At the r²SCAN on r²SCAN+rVV10 geometries level, HfS2 (P-3m1) with N on 1.04% of the S sites (3.1×10²⁰ cm⁻³) (bulk layered crystal, periodic array of neutral dopants, at the undoped r2SCAN+rVV10 lattice, no spin-orbit coupling) (remark: not checked against measurements) shows a number of free holes per dopant of 1. At the r²SCAN+rVV10 level, the ligand transfer Cl* + HI → I* + HCl, which hands I to a top Cu atom (originally bonded to 3 Cl) on CuCl(110) facet (surface unit cell of 1.60 nm²) (remark: the whole slab distorted, so it may not be the real surface) shows a Bader charge of the reacting Cu atom at the transition state of 0.53 e, a Bader charge of the reacting Cl atom at the transition state of -0.54 e, a Bader charge of the reacting H atom at the transition state of 0.19 e and a Bader charge of the reacting I atom at the transition state of -0.18 e. At the r²SCAN with semicore states level, an O atom (bonded to 1 Ga and 2 Zn at 1.82 to 1.96 Å) in a-GaZnO (Ga:Zn = 1:1) (defect-free, melt-quenched sample 4) (remark: such values missed their lab check; a learned potential made the glass) shows a quadrupole coupling C_Q of ¹⁷O of 5.12 MHz. According to rev-vdW-DF2 on r²SCAN+rVV10 geometries, one Ti atom on free-standing monolayer 1T-ZrS2 with two S vacancies, one in each face and as close as they can be (remark: not checked against measurements; the empty opening is metastable; assumes that the spin changes freely) has a barrier to pass through the sheet from where it lands of 1.34 eV. At the r2SCAN level, an Os-on-Hf substitution (Os_Hf) in monoclinic hafnia (space group P21/c) (in the q = -2 charge state) shows a Bader charge of O (one atom 2.0 Å from the defect's centre) of -1.21 e, a Bader charge of O (mean over 2 atoms 2.1 Å from the defect's centre) of -1.21 e, a Bader charge of O (mean over 2 atoms 2.2 Å from the defect's centre) of -1.31 e, a Bader charge of O (one atom 2.3 Å from the defect's centre) of -1.30 e, a Bader charge of Hf (one atom 2.9 Å from the defect's centre) of 2.57 e and a Bader charge of O (one atom 2.9 Å from the defect's centre) of -1.30 e. At the ωB97M-V//ωB97X-D3(BJ) level, the gas-phase dissociation Te(NH2)(NEt2)⁻ → Te(NH2) + NEt2⁻ (remark: not checked against measurements) shows a dissociation energy at 0 K of 1.43 eV. At the optB88-vdW on rev-vdW-DF2 geometries level, an ordered monolayer of the thiol C2H6S (R-SH → RS* + H*, R = ethyl, H* on a surface anion) on clean AlN(10-10) (remark: not checked against measurements; a small difference, which magnifies errors) shows a reaction energy per added molecule (on going from 2.59 to 3.24 per nm², negative if favourable) of -3.3 eV and a reaction energy per added molecule (on going from 3.24 to 4.32 per nm², negative if favourable) of -2.9 eV. At the LAK on r²SCAN geometries level, a Zn atom (bonded to 4 O; 3.88 Å from the defect) at an O vacancy (charge 0; the missing O was bonded to 2 In and 2 Zn; nearest metals Zn at 2.1 Å, Zn at 2.2 Å, In at 2.3 Å, In at 2.6 Å and Zn at 3.3 Å) in a-InZnO (In:Zn = 1:2) (remark: such values missed their lab check; a learned potential made the glass; the sign means little, as η is near 1) shows a quadrupole coupling C_Q of ⁶⁷Zn of -8.6 MHz. According to PBEsol, BaZrO3 perovskite with 2 La on Ba sites and 1 barium vacancy per 8 f.u. (lowest in energy of the configurations tested, no applied stress, space group Pm, referred to pseudocubic axes a ≤ b ≤ c) (remark: the same calculation in PBEsol on the r2SCAN+rVV10 structure missed its lab check) has an optical permittivity along a of 4.90, an optical permittivity along b of 4.91 and an optical permittivity along c of 4.95. At the DD-r²SCAN + one-dimensional multiphonon theory with HSE06 coupling level, a complex of a Sc-on-Si substitution and a vanadium-on-Si substitution in 4H-silicon carbide (both on k sites of Si, spin moment 1 μB in charge state +1 and 0 μB in charge state 0, metastable in charge state 0) (remark: the carrier changes its orbital on the way; from an extrapolated curve; such values missed their lab check badly, and real capture can be far faster) shows a direct multiphonon capture cross-section at 300 K (hole capture at charge 0) of 1.1e-14 cm². According to optB88-vdW on rev-vdW-DF2 geometries, an ordered monolayer of the phosphonic acid C8H19O3P (R-PO(OH)2 → RPO3H* + ½ H2, R = octyl) on clean RuAl(110) (Γ = 3.19 molecules nm⁻², 2/cell) (remark: not checked against measurements; r2SCAN+rVV10's magnetism here may be an artefact; noisy by about 0.05 eV) has a work function of the uncoated surface of 4.92 eV. According to PBEsol ΔSCF on HSE06 geometries, a Ge atom (bonded to 4 Ge at 2.43 to 2.46 Å; 2.8 Å from the defect's centre; 8.0 Å into the Ge from the interface) at interstitial H (charge -1; 7.8 Å into the Ge from the interface) in a stack of GeO2-on-germanium system with (001) substrate orientation (remark: atoms' shifts narrowly missed their lab check; one small model of the interface) has a core-level Ge 2p binding-energy shift (relative to the same atom without the defect) of -0.33 eV, an initial-state part of the Ge 2p shift (relative to the same atom without the defect) of -0.29 eV and a final-state (screening) part of the Ge 2p shift (relative to the same atom without the defect) of -0.04 eV. At the rev-vdW-DF2 level, the reaction chd* → cyclo[CH2CHCHCHCHCH]* + H* on Ru(0001) precovered with 1.3 cod per nm² (1.59 nm² cell, chd: 1,3-cyclohexadiene, cod: 1,5-cyclooctadiene) (remark: this method missed its lab check on clean surfaces' barriers; any barrier to entering the layer is left out; the top lies below the separated reactants or products) shows an energy of the transition state relative to the gas-phase reactant of -2.05 eV. At the r²SCAN+rVV10 level, the band of the O-H stretch of hydrogen-bonded OH bonded to Si (one mode per cell) at the reacting site after the step O-SiMe3* + MoO2Cl2 → O-MoO2Cl* + SiMe3Cl (earlier: SiMe3(NMe2) binds at O-H and loses NMe2 as HNMe2) on α-cristobalite SiO2(101) surface with 4.9 single silanol groups per nm² (1.6 nm² supercell) (remark: not checked against measurements; the product may have lower forms) shows an infrared intensity (per cell, field normal to the surface) of 140 km/mol. At the HSE06 level, an interstitial C atom close to the interface between SiO2 and 4H-SiC(1-100) (5.1 Å deep in a-SiO2 from interface 2, coordination 1 O + 1 Si (q = +2), 1 O + 2 Si (q = -2)) (remark: one site in one model; includes a wider rearrangement of the stack; the defect moves or rebonds away from this site; not converged with the cell's size; this method missed its lab check) shows an effective correlation energy U (charge +1) of -0.07 eV. At the ωB97M-V/SMD//B3LYP-D4 with no outer waters level, the ligand-exchange equilibrium [Hg(C2H3N3)(H2O)5]²⁺ + C2H3N3 ⇌ [Hg(C2H3N3)2(H2O)3]²⁺ + 2 H2O in water (ligand, in any protonation state: 1,2,4-triazole) (remark: this method missed its lab check; the method's mean absolute error on like measurements is 9.3 log units; a structure keeps a stray imaginary mode) shows a log10 of the binding constant at 25 °C of 5.9 and a standard Gibbs energy of reaction at 25 °C of -33.7 kJ/mol.